Formula & Symmetry & Case & Method & Remark & Result \\
\hline
tetragonal (P42/nmc) HfO2 with Al on 6.25% of the cation sites and compensating vacancies on 1.56% of the O sites & - & clamped to the polar phase's (001) plane at -3% biaxial strain, in its own lowest orientation, one quasi-random Hf30Al2O63 cell & LDA & not checked against measurements; the tetragonal cell is distorted, and is tetragonal only on average & computed band gap Eg (counting any defect levels) 4.1 eV \\
α-cristobalite SiO2(101) surface with 4.9 single silanol groups per nm² & - & C atom (in C7H9O2Si; bonded to 2 C and Si) of the adsorbed product of the step O-SiPh(OMe)2* + H2O → O-SiPh(OH)(OMe)* + MeOH (earlier: SiPh(OMe)3 binds at O-H and loses OMe as MeOH), coverage 0.61 per nm² & HSE06 ΔSCF on r2SCAN+rVV10 geometries & not checked against measurements; the product may have lower forms & core-level C 1s binding-energy shift (relative to C bonded to 2 C and Si in gaseous SiPh(OMe)3) 0.12 eV \\
amorphous InGaZnO_x (In/Ga/Zn molar ratio 1/2/1) & - & Ga atom (bonded to 5 O; 2.93 Å from the defect) at interstitial H (charge -1; as a hydroxyl; nearest metals Ga at 2.5 Å, Ga at 2.6 Å, Ga at 2.6 Å, Ga at 2.6 Å and In at 2.6 Å) & r2SCAN & not checked against measurements; a learned potential made the glass; metals trap two of the electrons, and in HSE06 such forms are almost never as stable as charge +1; without the cell's charged background, about 0.2 eV higher per unit of positive charge; with the core hole its sign may differ & initial-state ΔBE(Ga 1s) vs. the Ga mean in the defect-free film -0.22 eV; change in the atom's initial-state Ga 1s binding energy on introducing the defect -0.02 eV \\
w-AlN with 4.17% P on the anion sublattice & - & stress-free, Al48P2N46 cell & PBEsol & - & longitudinal sound velocity v33^D 10.73 km s⁻¹ \\
Si30C10O55H30 model of organosilicate glass (SiCOH) with a methyl-to-silicon ratio of 1:3 & - & reaction Si-O + NH3 → Si-NH2 + H-O of one molecule with one Si-O bond, at one 1.62 Å bond picked as typical, with the attacked Si bonded to 4 O, and the leaving O to 2 Si at an angle of 137° to the bond, at the transition state & r2SCAN+rVV10 & the glass is a bond-switching model & net charge on the attacked Si by Bader partitioning 3.22 e; leaving O Bader charge -1.52 e; Bader charge of the nitrogen from the molecule -1.54 e; QTAIM charge of the transferred H atom 0.62 e \\
LaRh3Si2 & Imma & r2SCAN structure, axes c < a < b & r2SCAN+SOC & - & ballistic-limit conductance per cross-sectional area, current crossing the (001) plane 0.139 ×10¹⁵ S/m²; ballistic-limit conductance per cross-sectional area, current crossing the (100) plane 0.227 ×10¹⁵ S/m²; ballistic-limit conductance per cross-sectional area, current crossing the (010) plane 0.168 ×10¹⁵ S/m²; ballistic-limit conductance per cross-sectional area, current crossing the (110) plane 0.221 ×10¹⁵ S/m²; ballistic-limit conductance per cross-sectional area, current crossing the (101) plane 0.190 ×10¹⁵ S/m²; ballistic-limit conductance per cross-sectional area, current crossing the (011) plane 0.151 ×10¹⁵ S/m² \\
aqueous cleavage of the Si-O bond of Si(OSi(OH)3)F2-OSi(OH)3 (a cluster model of SiO2) by F⁻ & - & 3 further explicit waters, etchant at 1 mol/L, associative path & ωB97M-V/C-PCM//B3LYP-D4 & this method missed its lab check; the change with temperature is unreliable & log10 of the per-bond transition state theory rate in s⁻¹ at 80 °C in 1 M etchant 4.3 \\
ruthenium aluminide & Pm-3m & substrate-free layer, 2.95 nm thick, parallel to the (110) plane, 14 atomic layers, with 7.9 F atoms/nm² adsorbed in an ordered layer on the top face, 300 K, current along [001] & RPBE on rescaled r2SCAN geometries & not checked against measurements; functionals differ widely on its moments & width-normalised Sharvin conductance GSh/W 44.2 G₀/nm; Sharvin conductance per unit cross section GSh/A 1.15 ×10¹⁵ S/m²; ratio of ballistic conductance per cross-sectional area to that of the bulk 0.924; fraction of bulk conductivity at the same constant scattering time 0.756; G_bal/G_bal,clean along the same crystal direction 0.979 \\
SiGe:N (F-43m, [N] = 1.5×10²¹ cm⁻³, 6.25% of the Ge sublattice) & - & ordered alloy, periodic array of neutral dopants, at the undoped r2SCAN lattice, site symmetry 3m, no spin-orbit coupling & TASK on r2SCAN geometries & not checked against measurements; another form is close in energy, and other methods may prefer it & energy of the L valley above the CBM (undoped) 0.541 eV \\
gas-phase reaction Ti(CH3CH(CH3)O)4 → Ti(CH3CH(CH2)O)(CH3CH(CH3)O)2 + CH3CH(CH3)OH & - & - & transition-state theory on ωB97M-V//PBE0-D3(BJ) with Lindemann falloff & this method missed its lab check on main-group rates; the saddle lies below the separated products & log10 of the first-order rate constant in s⁻¹ at 300 °C under 100 Pa of N2 -6.5 \\
gaseous Mo(NtBu)H & - & name: (tert-butylimido)hydridomolybdenum & ωB97M-V//ωB97X-D3(BJ) & - & energy change on structural relaxation of the cation after vertical ionization -0.95 eV \\
S substituting for Si at the coincidence interface of Pnma NiSi(010) with Ta-terminated WC-type TaN(0001) & - & substituting on the most open Si site, one solute atom per 1.42 nm², matched at 5:19 surface cells, rotated by 7.4°, TaN strained by 3.5% and -3% & r2SCAN & not checked against measurements; an idealized interface, with no sites tried inside the TaN & ΔE_seg from a substitutional site in bulk NiSi (negative = attractive) -0.68 eV \\
monoclinic HfO2 & P21/c & As on O's site, on the O site with 4 Hf neighbours at a mean 2.20 Å, net spin 1 μB at charge +4 and 0 μB at charge +3 & HSE06 & it has rearranged away from the named sites; one charge is never the lowest (negative U); an unsure charge correction; such energies were too low in their lab check & vertical emission energy for radiative electron capture at charge state +4 3.31 eV; E_abs for electron photoemission to the conduction band from q = +3 (vertical) 5.13 eV \\
aqueous conversion of [Hf(C2H3O2)(OH)5]²⁻ (distorted pentagonal bipyramidal, singlet, ligand bound by 2 carboxyl O) to [Hf(C2H3O2)(OH)5(H2O)]²⁻ (pentagonal bipyramidal, singlet, ligand bound by 1 carboxyl O) & - & balanced by liquid water; ligand, in any protonation state: acetate & PBE0-D3(BJ)/SMD//B3LYP-D4 with no outer waters & not checked against measurements & standard-state Gibbs free energy change (25 °C) 24.1 kJ mol⁻¹ \\
lone ruthenium adatom on a pseudomorphic Co monolayer film on Rh(111) & - & - & PBEsol & not checked against measurements; it's partly embedded in the top layer; functionals disagree on its spin; the added element's arrangement is assumed & minimum activation energy for surface diffusion by hopping 0.497 eV \\
gaseous La(SiH3)3 & - & - & PBE0-D3(BJ) & - & dipole moment μ 2.13 D; ε_HOMO -6.35 eV; computed HOMO/LUMO gap, ΔEH-L 3.75 eV; ZPE correction to the electronic energy 177.4 kJ mol⁻¹; standard entropy S° at 298 K 467 J/(mol K); harmonic wavenumber of the strongest infrared band 822 cm⁻¹ \\
gallium nitride & P63mc & ordered alloy formed by replacing 1 out of every 4 Ga atoms with Sc, wurtzite structure, neutral Ga3ScN4 cell of symmetry P3m1, Sc fills whole (0001) planes, in tension along [0001], other stresses relaxed & r2SCAN & - & separation of the scandium–nitrogen neighbours most extended by the load at 12.5% applied tensile strain 2.401 Å; separation of the scandium–nitrogen neighbours most extended by the load at 15% applied tensile strain 2.513 Å; separation of the scandium–nitrogen neighbours most extended by the load at 16.2% applied tensile strain 2.577 Å; separation of the scandium–nitrogen neighbours most extended by the load at 17.5% applied tensile strain 2.644 Å \\
Li2AgSn & F-43m & - & r2SCAN + Boltzmann transport with electron-phonon scattering & this method missed its lab check on Hall coefficients for a constant mean free path & ordinary RH (295 K, B → 0) 2.51 ×10⁻¹⁰ m³/C; lattice-scattering-limited Hall mobility at 295 K 28 cm²/Vs \\
amorphous InGaZnO_x (In/Ga/Zn molar ratio 1/3/2) & - & Ga atom (bonded to 4 O; 3.65 Å from the defect) at an O vacancy holding one H (charge +1; as H on metal; the missing O was bonded to 1 In, 1 Ga and 2 Zn; nearest metals Ga at 1.8 Å, Zn at 1.9 Å, In at 2.4 Å, Zn at 2.6 Å and Ga at 3.6 Å) & LAK on r2SCAN geometries & such values missed their lab check; a learned potential made the glass; the sign means little, as η is near 1 & ⁷¹Ga C_Q -15.6 MHz \\
vapor-phase conversion of RhH(CO)3 into RhH(SiH2Cl)Cl(CO)3 via SiH2Cl2 oxidative addition & - & - & CCSD(T)//ωB97X-D3(BJ) & the same calculation in ωB97M-V missed its lab check on activation energies; its basis overbinds saddles with such heavy atoms, so the barrier is probably too low & enthalpy of activation at 298 K (singlet pathway, from separated reactants) 56.6 kJ mol⁻¹ \\
the reaction CH3CH* + O* → CH2CH* + OH* on Mo(111) & - & - & RPBE//rev-vdW-DF2 & - & activation energy Ea (reference: reactants adsorbed separately) 0.96 eV \\
the gas-phase reaction V(NtBu)(NMe2)3 → V(NtBu)(NMe2)2 + NMe2 & - & - & a collision-limit estimate on PBE0-D3(BJ) & not checked against measurements & upper bound on log10(k∞/s⁻¹) at 200 °C -9.0; upper bound on log10(k∞/s⁻¹) at 300 °C -3.8; upper bound on log10(k∞/s⁻¹) at 400 °C -0.2 \\
gaseous HfCl3(dmp) & - & name: trichloro(3-dimethylaminopropyl)hafnium & binary-encounter-Bethe (BEB) theory on Hartree-Fock orbitals with an ωB97M-V threshold & not checked against measurements; Hartree-Fock's electronic state may differ from DFT's & maximum total electron-impact ionization cross section 27.3 Å²; electron energy at the peak of the ionisation cross section 74 eV \\
the Au vacancy on Au-terminated fluorite AuAl2(100) & - & ideal cut, lowest-energy termination & PBEsol & not checked against measurements; its lowest form is 2 × Au vacancy plus Au on Al's site plus Al adatom; this ideal face wouldn't be stable in equilibrium & effective formation energy for the stoichiometric composition of the bulk at 300 °C, relative to that bulk -0.21 eV \\